α-cristobalite SiO2(101) surface with 4.9 single silanol groups per nm², band of the O-H stretch of weakly hydrogen-bonded OH bonded to Si (one mode per cell) at the reacting site before the step O-MoOCl3* + H2S → O-MoOCl2(SH)* + HCl (earlier: MoOCl4 binds at O-H and loses Cl as HCl), 1.6 nm² supercell
functional: PBEsol
remark: not checked against measurements; rough, from few k-points
infrared band strength per cell, summed over the two in-plane axes: 5.8 km/mol